{"compound": "Ga2SiS", "space_group": "#122", "method": "LDA", "formation energy [eV per atom]": -0.3}
{"compound": "GdTmIn", "space_group": "#194", "method": "PBEsol", "formation energy [eV per atom]": -0.5}
{"compound": "SrLaAg2Ge2", "space_group": "P-3m1", "method": "r2SCAN", "formation energy [eV per atom]": -0.6}
{"compound": "TaCoIr2", "space_group": "#119", "method": "r²SCAN+rVV10", "remark": "doubtful: it includes the strain energy of another functional's geometry", "formation energy [eV per atom]": -0.4}